First-principles data

HISS predicts that the (010) surface of Hg3S2Se [Cc] (6.3 Å film) has an electron affinity of 4.34 eV. SG4 gives rhombohedral ordered MoTe<sub>0.25</sub>S<sub>1.75</sub> [#160] (remark: doubtful: it includes the strain energy of another functional's geometry) a mixing energy relative to MoS<sub>2</sub> and MoTe<sub>2</sub> in the R3m structure of 6.462 meV/atom. r²SCAN predicts that a (001) film of Nb<sub>8</sub>Pd (around 14 Å thick, {110} surface in the parent cubic setting, substitutional Zr on the outermost Nb sites) has a calculated band-gap energy of 0.00 eV. HISS predicts that Zr<sub>Sc</sub> (site 2 of 2) in trigonal ScInGaN<sub>3</sub> [#156] (substituted fraction x = 1/6) (remark: doubtful) has a M<sub>tot</sub> per cell of 0.500 μ_B and a maximum atom-resolved spin moment of 0.076 μ_B. r²SCAN gives Mn substituting for Cu in Mg4AuCu [I422] (1 in 4) a substitution energy of 0.65 eV. HSEsol predicts that a (0001)-oriented surface of hexagonal VSn<sub>2</sub> [#181] (4.9 Å thick film) (remark: doubtful: it includes the strain energy of another functional's geometry) has an E<sub>surf</sub> of 0.65 J/m². vdW-DF2 gives Ta<sub>Ge</sub> in phenacite-type germanium nitride (substituted fraction x = 1/12) (remark: doubtful: the moment doesn't fit the electron count, so bands are partly filled on this k-mesh) a M<sub>tot</sub> per cell of 0.652 μ_B and a maximum atom-resolved spin moment of 0.325 μ_B. r²SCAN predicts that neutral Ar<sub>i</sub> in CaCu5-type SrPt<sub>5</sub> (supercell of 36 atoms) has a maximum displacement of a host atom from its unrelaxed position of 0.501 Å. HSE gives Au<sub>Zn</sub> in triclinic La<sub>13</sub>Zn<sub>2</sub> [#2] (substituted fraction x = 1/4) (remark: doubtful: it includes the strain energy of another functional's geometry) a substitution energy of -0.91 eV. r²SCAN gives tetragonal Cs<sub>2</sub>InBr<sub>5</sub> [#107] a Hill shear modulus of 4.23 GPa, a Young's modulus (Voigt–Reuss–Hill average) of 11.13 GPa, an elastic stiffness c11 of 14.33 GPa, an elastic stiffness c12 of 6.63 GPa, an elastic stiffness c13 of 8.68 GPa and an elastic stiffness c33 of 14.52 GPa. LDA predicts that cubic nickel [#225] has a total magnetic moment per atom of 0.60 Bohr magnetons per atom. In experiments on it, the saturation moment per atom is 0.606 μB (fcc, 0 K). SOGGA predicts that a neutral Co vacancy (site 1 of 3) in VCo7 [P-6m2] (24-atom cell, V-rich) (remark: doubtful: it includes the strain energy of another functional's geometry) has a formation enthalpy of 2.68 eV. r2SCAN+SOC gives a (0001)-oriented surface of trigonal Sr<sub>2</sub>PtSn<sub>6</sub> [#164] (18.0 Å thick film) (remark: doubtful: it includes the strain energy of another functional's geometry) an E<sub>surf</sub> of 0.62 J/m². r²SCAN gives neutral W<sub>Mo</sub> in tetragonal ordered W<sub>0.8</sub>Mo<sub>0.2</sub> [#87] (supercell of 25 atoms) an average outward movement of the atoms coordinating the defect site of 0.002 Å and a maximum displacement of a host atom from its unrelaxed position of 0.002 Å. MACE-MPA-0 (machine-learned potential) predicts that TaMnCoAl [F-43m] has an isotropic aggregate V<sub>P</sub> of 5.856 km/s, a S-wave velocity of the polycrystalline material of 3.133 km/s and a Θ<sub>D</sub> (elastic) of 441.9 K. r2SCAN+rVV10 gives neutral V<sub>Ni</sub> (site 5 of 7) in triclinic Cr<sub>2</sub>Ni<sub>13</sub> [#2] (supercell of 30 atoms) a DOS near E<sub>F</sub> (about ±0.4 eV) of 1.218 states/eV per atom, a spin polarization P close to the Fermi level of -19.63 %, a M<sub>tot</sub> per cell of 23.98 μ_B and a maximum atom-resolved spin moment of 2.468 μ_B.